an Mo self-adatom at a close-packed step on Mo(110) was studied in r2SCAN+rVV10 (remark: the slab's magnetism may be an artefact), where its d(Mo)_min at the bottom of the step equals 2.39 angstrom, its atoms-in-molecules (Bader) charge at the step foot equals -0.14 e and its absolute Hirshfeld spin moment at the foot of the step equals 0.00 Bohr magnetons.